[r²SCAN] AgCsO in I4/mmm, #139, neutral silver vacancy (V_Ag), 36 atoms per supercell: net spin magnetisation per cell = 1 μ_B, max. atomic spin moment ms = 0.238 μ_B
[r²SCAN] Al2CuPt2Ti in P2/m, #10, iron-on-platinum substitution (Fe_Pt) (12-fold site), 1 of 12 replaced (remark: doubtful): net spin magnetisation per cell = 3.06 μ_B
[AK13] IGZO in R3m, #160, tungsten-on-indium substitution (W_In), 1 of 4 replaced: net spin magnetisation per cell = 3 μ_B, max. atomic spin moment ms = 2.507 μ_B
[GAM] CrF6Mo in R-3, #148, neutral antisite molybdenum on the chromium sublattice (Mo_Cr), 32 atoms per supercell: net spin magnetisation per cell = 24 μ_B, max. atomic spin moment ms = 3.089 μ_B
[LDA] ZnC4H2O4 in C2/c, #15, phosphorus-on-carbon substitution (P_C) (next to 1 H), P doping level: 6.25%: net spin magnetisation per cell = 1 μ_B, max. atomic spin moment ms = 0.438 μ_B
[LDA] Cd2Mg2S5Zn in Cm, #8, copper-on-zinc substitution (Cu_Zn), 1 of 5 replaced: net spin magnetisation per cell = 1 μ_B, max. atomic spin moment ms = 0.322 μ_B
[r2SCAN+rVV10] beta-yttrium pyrosilicate in C2/m, #12, cadmium-on-silicon substitution (Cd_Si), 1 of 6 replaced: net spin magnetisation per cell = 2 μ_B, max. atomic spin moment ms = 0.789 μ_B
[PBEsol] vanadium mononitride in I41md, #109, manganese-on-vanadium substitution (Mn_V), 1 of 18 replaced (remark: doubtful: the moment doesn't fit the electron count, so bands are partly filled on this k-mesh): net spin magnetisation per cell = 1.766 μ_B, max. atomic spin moment ms = 1.088 μ_B